Calculated properties

With r2SCAN+rVV10, we obtain for Bi3Ga8Sb5 (Pm) a magnetic moment of 0.00 μB/atom.
With DFT-HSE06, we obtain for Ba3MnO8P (R3m) a magnetic moment of 0.00 μB/atom.
With DFT-r2SCAN, we obtain for GeSi2N4 (Cc) a magnetic moment of 0.00 μB/atom.
With DFT-HSE06, we obtain for Cu2GeO3 (Cmc2_1) a magnetic moment of 0.00 μB/atom.
Calculations on Ta4N5 (I4/m) with DFT-r2SCAN yield a magnetic moment of 0.00 μB/atom.
Calculations on In2NiCa (Cmcm) with DFT-r2SCAN yield a magnetic moment of 0.00 μB/atom.
With DFT-r2SCAN, we obtain for In2RhCa (Cmcm) a magnetic moment of 0.00 μB/atom.
Calculations on Li2Pd3 (P63/mmc) with DFT-r2SCAN yield a magnetic moment of 0.00 μB/atom.
With r2SCAN+rVV10, we obtain for CaBa2Sb2 (I-42d) a magnetic moment of 0.00 μB/atom.
With DFT-r2SCAN, we obtain for Lu3O4F (C2/c) a magnetic moment of 0.00 μB/atom.
With DFT-PBEsol, we obtain for Sc3PbTe6 (C2/m) a magnetic moment of 0.00 μB/atom.
With DFT-r2SCAN, we obtain for Lu2O3 (R-3c) a magnetic moment of 0.00 μB/atom.